DFT results

At the r2SCAN+D4 level, Sr5MgS6 in C2/m, monoclinic shows a relative permittivity εr (electronic contribution, averaged over directions) of 4.428 and an orientationally averaged refractive index in the long-wavelength limit of 2.104.
At the PET-MAD-S 1.6 (machine-learned potential) level, BaScZn in P4/mmm, tetragonal shows an elastic stiffness constant C44 of 19.97 GPa, a polycrystalline Poisson's ratio ν (Hill average) of 0.276, a longitudinal wave velocity of the polycrystalline aggregate of 3.425 km s⁻¹, a polycrystalline transverse sound velocity of 1.905 km s⁻¹ and a Debye temperature from elastic wave velocities of 204.9 K.
At the r2SCAN level, FePt2 in Immm, orthorhombic shows an average DOS within approximately ±0.2 eV of the Fermi level of 0.566 states/eV per atom, a Fermi-surface average of vF of 5.167 10⁵ m/s, a spin polarisation of the electronic states near the Fermi level of -24.84 % and a largest on-site spin moment of 3.388 μ_B.
At the PBEsol level, CuGaSn in Fmmm, orthorhombic shows an E_f of 0.0 eV atom⁻¹.
At the HSEsol level, Hf2Mn3Fe in R-3m shows an average DOS within approximately ±0.2 eV of the Fermi level of 0.269 states/eV per atom, a spin polarisation of the electronic states near the Fermi level of 50.63 % and a largest on-site spin moment of 3.733 μ_B.
According to HSE06, CrCo2GaC in P4/mmm, tetragonal (remark: doubtful) has an atomic volume of 11 Å^3/atom.
At the r2SCAN level, Zn2Sn2GeO8 in C2, monoclinic (remark: doubtful) shows a directional harmonic mean hole mass ⟨1/mh*⟩⁻¹ of 1.784 mₑ.
According to r2SCAN, Ga3BP4 in R3m, rhombohedral has a theoretical direct gap Eg,dir of 1.016 eV.